Simulation summary

monoclinic LiNa$_3$Cs$_2$SbAs (Pm) by PBEsol+D3 (remark: doubtful) -> direction-averaged hole mass m$_h$ (harmonic mean) 0.312 m₀
trigonal AlInN$_2$ (P3m1), uniaxial [0001] strain of +1.5%, laterally clamped by DFT (PBEsol) -> direction-averaged hole mass m$_h$ (harmonic mean) 0.364 m₀, total energy per atom referenced to zero strain 2.857 meV/atom, uniaxial stress (tension positive) 4.901 GPa
CdZn4Te5 (P3m1) by r²SCAN+rVV10 -> direction-averaged hole mass m$_h$ (harmonic mean) 0.370 m₀
SnGe3S3Te (Pm) by MVS -> direction-averaged hole mass m$_h$ (harmonic mean) 0.700 m₀